Computed values

crystal, space group, system, functional, remark, result
"CH3(ads) on Ti5Si3(0001), mixed Si–Ti termination", -, slab area 1.44 × 10⁻¹⁴ cm² per cell, optB88-vdW//rev-vdW-DF2, not checked against measurements; the program warned about an electronic state, mean adsorption energy per adsorbate (negative if bound) (0.7 per nm²) -3.12 eV
β-Ga2O3, C2/m, "interstitial N, net spin 1 μB at charge 0 and 0 μB at charge -1, in a metastable form at charge 0", HSE06, "the carrier changes its orbital on the way; such barriers missed their lab check, and real ones can be far lower", classical capture barrier from the configuration-coordinate curves (electron capture at charge 0) 0.00 eV; Marcus capture barrier (electron capture at charge 0) 0.00 eV
"SiCl4 adsorbed on Cl-terminated Si(111), with one Cl on each top Si atom", -, associative (non-dissociative) adsorption at 0.87 nm⁻², rev-vdW-DF2//r2SCAN+rVV10, not checked against measurements, adsorption energy (negative if bound) -0.28 eV
IGZO (InGaZnO4), No. 10, "gallium antisite on the indium site, ordered cation distribution, stable (not metastable) configuration for each charge state", HSE06, not checked against measurements, change in formation energy at a hydrostatic volume change of -1.5% (charge 0) -113 meV; change in formation energy at a hydrostatic volume change of +1.5% (charge 0) 106 meV; change in formation energy at -2% biaxial strain in the (001) plane (charge 0) -343 meV; change in formation energy at +2% biaxial strain in the (001) plane (charge 0) 309 meV; change in formation energy at -1% strain under uniaxial stress along [100] (charge 0) -52 meV; change in formation energy at +1% strain under uniaxial stress along [100] (charge 0) 50 meV
isolated neutral B–Nb atom pair, -, energetically lowest electronic state obtained, scalar-relativistic r2SCAN, -, energy of the next electron configuration found above the lowest (1.3 Å apart) 0.33 eV; energy of the next electron configuration found above the lowest (1.4 Å apart) 0.21 eV; energy of the next electron configuration found above the lowest (1.5 Å apart) 0.28 eV; energy of the next electron configuration found above the lowest (1.6 Å apart) 0.37 eV
H added to a Ga vacancy near the interface of amorphous Al2O3 on amorphous InGaZnO4, -, 2.2 angstroms inside the InGaZnO4 (amorphous) from interface 1, HSE06, one site in one model; the passivant doesn't stay bonded at the defect; its depth differs with its charge; this method missed its lab check, isotropic O-17 hyperfine coupling of the atom with the most spin (charge state +3) -27.7 MHz
hafnon (hafnium silicate), -, "silicon vacancy, charge 0, spin 1, about C1 symmetry, nucleus: Hf with 8 O at 2.01 to 2.39 Å, 3.32 Å from the atom with the most spin", r2SCAN on HSE06 geometries, "a lower, rearranged state exists; the state is in doubt", net spin on the atom (in its Voronoi cell) 0.009 electrons
nonpolar orthorhombic Pbcn polymorph of HfO2 at an Fe cation fraction of 6.25% and a compensating O-vacancy site fraction of 1.56%, -, "unstressed, disorder represented by a single Hf30Fe2O63 quasirandom cell", r²SCAN, not checked against measurements, energy relative to the polar Pca21 phase 23.8 meV per formula unit
α-cristobalite SiO2(101) with 2.4 OSiMe3 and 2.4 OH per nm², -, "O atom (in C2H4O2; bonded to H and C) of reacted acetic acid (turned into C3H7O2 (with CH3 from the slab, on Si)), coverage 0.61 per nm²", PBEsol ΔSCF on r2SCAN+rVV10 geometries, "its lab check passed, but had no case like this; one of several forms of this termination; other products may be lower", "core-level O 1s binding energy (from the vacuum level of the adsorbate-free surface, calibrated to one measured line) 537.54 eV; core-level O 1s binding-energy shift (relative to the substrate's own line) 0.31 eV"
metathesis reaction MoI4 + AlH3 → MoHI3 + AlH2I in the gas phase, -, -, r2SCAN-D4//ωB97X-D3(BJ), not checked against measurements, reaction enthalpy at 298 K -20.4 kJ/mol
alpha-alumina, -, "pair made of a hydrogen interstitial defect and a carbon substitutional on oxygen, most stable configuration of each charge state", DD-r2SCAN, the supercell may bias an open shell's anisotropy; not checked against measurements, lowest principal value of the elastic dipole (positive if it expands the crystal) (charge 0) 5.6 eV; middle principal value of the elastic dipole (positive if it expands the crystal) (charge 0) 7.0 eV; highest principal value of the elastic dipole (positive if it expands the crystal) (charge 0) 20.4 eV
interstitial H in amorphous In-Ga-Zn oxide (In:Ga:Zn = 2:1:2), -, "161-atom sample no. 1, Fermi level at the conduction band minimum, against ½H2", HSE06, a learned potential made the glass; not checked against measurements; the trap may ionise in a larger cell; includes a lasting rearrangement of the glass, "formation energy at the most stable site (charge -1, as a hydroxyl beside two trapped electrons) 0.33 eV"
N2 adsorbed on the bare (110) facet of Mo, -, associative (non-dissociative) adsorption at 0.89 nm⁻², r2SCAN+rVV10, -, shortest bond from adsorbate N to surface Mo 2.06 Å; largest change in N-N bond length on adsorption 0.220 Å
HfCl4 adsorbed on bare Ru(0001), -, "coverage 0.99 per nm², intact", r2SCAN+rVV10, -, shortest bond from adsorbate Hf to surface Ru 2.54 Å; shortest bond from adsorbate Cl to surface Ru 2.45 Å; largest change in Hf-Cl bond length on adsorption 0.221 Å
methylated silica glass (SiCOH) with three Si atoms per methyl group (simulation cell Si30C10O55H30), -, "reaction Si-CH3 + HF → Si-F + CH4 of one molecule with one Si-CH3 bond, single site chosen for a low-energy product: bond length 1.83 Å, Si under attack with 3 O and 1 C neighbors, departing C with 3 H and 1 Si neighbors and angles to the bond of 110°, 111° and 112°", r2SCAN on r2SCAN+rVV10 geometries, not checked against measurements; the glass is a bond-switching model, energy of the molecule beside the bond before it reacts (relative to the free gas and the empty glass) 0.00 eV
iridium (Ir), No. 225, "free-standing (110) slab, 1.09 nm thick,, slab of 8 atomic layers, ordered H adlayer (9.5 atoms/nm²) on the top surface", PBEsol + non-self-consistent spin-orbit coupling on rescaled r2SCAN geometries, -, density of states at the Fermi level (per atom of the conductor) 1.31 states/(eV atom)
amorphous HfO2 layer between (001)-oriented TiN electrodes with an additional 5.2 oxygen atoms per square nanometre, -, N atom (bonded to 6 Ti at 2.08 to 2.16 Å; 3.0 Å from the defect's centre; 2.2 Å into the electrode from the electrode's outer plane) at an N vacancy (4.3 Å into the electrode from the electrode's outer plane) in a stack, r2SCAN ΔSCF, "atoms' shifts narrowly missed their lab check; one small model of the interface; the stack has a lower, rebuilt form; includes a wider rearrangement of the stack", core-level N 1s binding-energy shift (relative to the same atom without the defect) 0.43 eV
ferroelectric lithium niobate, No. 161, ruthenium interstitial defect, r2SCAN with HSE06 band edges, a lower state may be missing; less sure for a partly filled d or f shell; an unsure finite-size correction; the carriers may be the host's own; a charge may not be stable; the host's gap is unsure; the guest may have taken a host atom's site, transition level above valence band (+6/+5) 0.71 eV; transition level below conduction band (+6/+5) 4.32 eV
amorphous Ta2O5 with 4.7 OH groups per square nanometer, -, "reaction O-H* + AlMe2Cl → O-AlMeCl* + CH4 (first ligand exchange), slab model with a 1.27 nm² lateral cell", RPBE//r2SCAN+rVV10, r2SCAN+rVV10 missed its lab check on barriers; one patch of a glass that a learned potential made; other bonds change too, activation barrier (from the adsorbed state) 0.71 eV
"borophosphosilicate glass (Si28B6P4O75, B:P:Si = 3:2:14)", -, "one HCl molecule, bottleneck ring of one model cell (8 Si, 2 B, 1 P, 11 O), center-to-nearest-atom distance 1.31 Å in the undisturbed glass, minimum contact distance 2.19 Å (H···O)", r2SCAN+rVV10, "the glass is a bond-switching model; for the intact gas, which may also react with the glass", length of the hop over the barrier 3.5 Å; largest net move of an atom of the glass in the hop over the barrier 1.1 Å; barrier of that single hop from its shallower side (at coarser settings) 0.20 eV; barrier of that single hop from its deeper side (at coarser settings) 0.72 eV
gaseous La(NH2)2, -, name: diamidolanthanum, B2GP-PLYP-D3(BJ)//ωB97X-D3(BJ), not checked against measurements, vertical ionization energy 4.99 eV; adiabatic ionization energy 4.89 eV; vertical electron affinity 0.61 eV; adiabatic electron affinity 0.64 eV; anion vertical detachment energy 0.65 eV
"amorphous mixed oxide of indium, gallium and zinc in the atomic proportions 1:3:2", -, "In atom (bonded to 5 O and 1 H; to 5 O without the defect; 1.83 Å from the defect) at interstitial H (charge -1; as H on metal; nearest metals Zn at 1.8 Å, In at 1.8 Å, Ga at 2.6 Å, Zn at 2.9 Å and Zn at 3.0 Å)", HSE06 on r2SCAN geometries, "such values missed their lab check, which had only other elements; a learned potential made the glass; usually not the lowest form at this charge", quadrupole coupling C_Q of ¹¹⁵In 287 MHz
gas-phase dissociative ionization e⁻ + SnMe3(iPr) → SnMe2(iPr) + CH3⁺ + 2 e⁻, -, -, ωB97M-V//ωB97X-D3(BJ), not checked against measurements, thermochemical threshold energy at 0 K 12.72 eV
gas-phase dissociation Si(CH2SiMe3)(OMe)3 → Si(OMe)3 + CH2SiMe3, -, -, B2GP-PLYP-D3(BJ)//ωB97X-D3(BJ), not checked against measurements, bond dissociation energy at 0 K 4.16 eV